DFT results

Crystal  System  Theory  Remark  Result
gaseous Pt(CO)2(OH2)  name: aquadicarbonylplatinum  PBE0-D3(BJ)//ωB97X-D3(BJ)  not checked against measurements  vertical ionization energy 8.78 eV; vertical electron affinity 0.48 eV; adiabatic electron affinity (the anion is in loosely held pieces) 1.38 eV; anion vertical detachment energy (the anion is in loosely held pieces) 1.55 eV
gaseous Mg(OMe)2  name: dimethoxomagnesium  PBE0-D3(BJ)//ωB97X-D3(BJ)  not checked against measurements  vertical ionization energy 8.92 eV; adiabatic ionization energy 8.91 eV; adiabatic electron affinity 0.49 eV; anion vertical detachment energy 1.30 eV
gaseous InCl2(NH2)  name: amidodichloroindium  ωB97M-V//ωB97X-D3(BJ)  not checked against measurements  vertical ionization energy 10.24 eV; adiabatic ionization energy 9.37 eV; vertical electron affinity 0.45 eV; adiabatic electron affinity 1.75 eV; anion vertical detachment energy 3.00 eV
gaseous HfF4(thf)  name: tetrafluoro(tetrahydrofuran)hafnium  B2GP-PLYP-D3(BJ)//ωB97X-D3(BJ)  not checked against measurements  vertical ionization energy 11.33 eV; adiabatic ionization energy (the cation is in loosely held pieces) 10.18 eV
gaseous SiH3(OiPr)  name: isopropoxysilane  r2SCAN-D4//ωB97X-D3(BJ)  not checked against measurements  vertical ionization energy 9.80 eV; adiabatic ionization energy 9.37 eV
gaseous Ni(PF3)3  name: tris(trifluorophosphine)nickel  B2GP-PLYP-D3(BJ)//ωB97X-D3(BJ)  not checked against measurements; the double hybrid and the other functionals disagree  vertical ionization energy 10.19 eV; adiabatic ionization energy 9.36 eV
gaseous Zr(NMe2)(OH)3  name: (dimethylamido)trihydroxozirconium  ωB97M-V//ωB97X-D3(BJ)  not checked against measurements  vertical ionization energy 8.02 eV; adiabatic ionization energy 7.33 eV
gaseous GeMe2  name: dimethylgermanium  ωB97M-V//ωB97X-D3(BJ)  not checked against measurements; a structure keeps a stray imaginary mode  vertical ionization energy 8.25 eV; adiabatic ionization energy 7.84 eV; vertical electron affinity 0.38 eV; adiabatic electron affinity 0.46 eV
gaseous HfCl(NH2)  name: amidochlorohafnium  ωB97M-V//ωB97X-D3(BJ)  not checked against measurements; the spin-orbit correction may lower a closed shell slightly too much  vertical ionization energy 7.39 eV; adiabatic ionization energy 6.99 eV; vertical electron affinity 0.50 eV; adiabatic electron affinity 0.65 eV
gaseous TaI  name: tantalum monoiodide  CCSD(T)//ωB97X-D3(BJ)  not checked against measurements; a ground state's spin is unsure  vertical ionization energy 6.91 eV; adiabatic ionization energy 6.86 eV
gaseous SnMe2Et  name: ethyldimethyltin  ωB97M-V//ωB97X-D3(BJ)  not checked against measurements  vertical ionization energy 7.12 eV; adiabatic ionization energy 6.23 eV; vertical electron affinity 0.93 eV; adiabatic electron affinity 1.58 eV; anion vertical detachment energy 1.98 eV
gaseous V(O)Me3  name: trimethyloxovanadium  B2GP-PLYP-D3(BJ)//ωB97X-D3(BJ)  not checked against measurements; spin-contaminated  vertical ionization energy 10.32 eV
gaseous PH2(CF3)  name: (trifluoromethyl)phosphine  CCSD(T)//ωB97X-D3(BJ)  -  vertical ionization energy 11.14 eV
gaseous MoMeF4  name: tetrafluoro(methyl)molybdenum  PBE0-D3(BJ)//ωB97X-D3(BJ)  not checked against measurements  vertical ionization energy 9.63 eV; vertical electron affinity 1.86 eV; adiabatic electron affinity 2.67 eV; anion vertical detachment energy 3.37 eV
gaseous WCl5(NCO)  name: pentachloro(isocyanato)tungsten  PBE0-D3(BJ)//ωB97X-D3(BJ)  not checked against measurements  vertical ionization energy 10.66 eV; adiabatic ionization energy 9.91 eV; vertical electron affinity 3.80 eV; adiabatic electron affinity 4.01 eV; anion vertical detachment energy 4.17 eV
gaseous C2H3  name: vinyl radical  PBE0-D3(BJ)//ωB97X-D3(BJ)  not checked against measurements  vertical ionization energy 9.67 eV; vertical electron affinity 0.01 eV; anion vertical detachment energy 1.03 eV
gaseous SiMe(NCO)  name: (isocyanato)(methyl)silicon  ωB97M-V//ωB97X-D3(BJ)  not checked against measurements  vertical ionization energy 8.70 eV; adiabatic ionization energy 8.30 eV; vertical electron affinity 0.54 eV; adiabatic electron affinity 0.75 eV; anion vertical detachment energy 0.92 eV
gaseous GaMe(vinyl)  name: methyl(vinyl)gallium  B2GP-PLYP-D3(BJ)//ωB97X-D3(BJ)  not checked against measurements  vertical ionization energy 7.05 eV; adiabatic ionization energy 5.92 eV; vertical electron affinity 0.59 eV; adiabatic electron affinity 1.09 eV; anion vertical detachment energy 1.42 eV
gaseous Ni(MeCp)F  name: fluoro(methylcyclopentadienyl)nickel  PBE0-D3(BJ)//ωB97X-D3(BJ)  not checked against measurements  vertical ionization energy 8.51 eV; adiabatic ionization energy 8.24 eV
gaseous W(NtBu)(NMe2)  name: (tert-butylimido)(dimethylamido)tungsten  B2GP-PLYP-D3(BJ)//ωB97X-D3(BJ)  not checked against measurements; a ground state's spin is unsure  vertical ionization energy 7.18 eV; adiabatic ionization energy 5.84 eV; vertical electron affinity 0.99 eV; adiabatic electron affinity 1.10 eV; anion vertical detachment energy 1.16 eV
gaseous C2F5Br  name: bromopentafluoroethane  PBE0-D3(BJ)//ωB97X-D3(BJ)  -  vertical ionization energy 11.65 eV; adiabatic ionization energy 11.18 eV
gaseous SnH3(NHMe)  name: trihydrido(methylamido)tin  CCSD(T)//ωB97X-D3(BJ)  not checked against measurements  vertical ionization energy 8.76 eV; adiabatic ionization energy 8.05 eV
gaseous InBr3(thf)  name: tribromo(tetrahydrofuran)indium  PBE0-D3(BJ)//ωB97X-D3(BJ)  not checked against measurements  vertical ionization energy 9.62 eV; adiabatic ionization energy 9.09 eV; vertical electron affinity 0.44 eV; adiabatic electron affinity 1.63 eV; anion vertical detachment energy 2.57 eV
gaseous SiF4(NMe3)  name: tetrafluoro(trimethylamine)silicon  B2GP-PLYP-D3(BJ)//ωB97X-D3(BJ)  not checked against measurements  vertical ionization energy 11.25 eV; adiabatic ionization energy (the cation is in loosely held pieces) 8.04 eV
gaseous AlMe2(NSi2H6)  name: (disilylamido)dimethylaluminium  r2SCAN-D4//ωB97X-D3(BJ)  this method's mean absolute error is over its lab check's limit  vertical ionization energy 9.05 eV
gaseous GaMe2(NHMe)  name: dimethyl(methylamido)gallium  r2SCAN-D4//ωB97X-D3(BJ)  this method's mean absolute error is over its lab check's limit  vertical ionization energy 8.25 eV
gaseous AlOBr  name: bromooxoaluminium  r2SCAN-D4//ωB97X-D3(BJ)  not checked against measurements  vertical ionization energy 10.02 eV; adiabatic ionization energy 9.75 eV; vertical electron affinity 1.07 eV; adiabatic electron affinity 1.86 eV; anion vertical detachment energy 2.65 eV
gaseous SbH2(NEtMe)  name: (ethylmethylamido)dihydridoantimony  PBE0-D3(BJ)//ωB97X-D3(BJ)  not checked against measurements  vertical ionization energy 7.98 eV
gaseous SnHMe3  name: hydridotrimethyltin  ωB97M-V//ωB97X-D3(BJ)  not checked against measurements  vertical ionization energy 9.88 eV; adiabatic ionization energy 8.87 eV
gaseous MoO(NH2)2  name: diamidooxomolybdenum  CCSD(T)//ωB97X-D3(BJ)  not checked against measurements; a ground state's spin is unsure  vertical ionization energy 7.00 eV; adiabatic ionization energy 7.02 eV; vertical electron affinity 0.06 eV; adiabatic electron affinity 0.94 eV
gaseous SiMe(SiH3)  name: methyl(silyl)silicon  PBE0-D3(BJ)//ωB97X-D3(BJ)  not checked against measurements  vertical ionization energy 8.06 eV; adiabatic ionization energy 7.53 eV; vertical electron affinity 1.22 eV; adiabatic electron affinity 1.42 eV; anion vertical detachment energy 1.52 eV
gaseous TaCl3(OMe)  name: trichloro(methoxo)tantalum  r2SCAN-D4//ωB97X-D3(BJ)  not checked against measurements  vertical ionization energy 7.12 eV; adiabatic ionization energy 6.31 eV; vertical electron affinity 0.69 eV; adiabatic electron affinity 1.43 eV; anion vertical detachment energy 2.17 eV